First-principles data

Nb3WPt4Si4 (Pm) by PET-OMat-S (machine-learned potential) → formation energy from the elements -0.69 eV atom⁻¹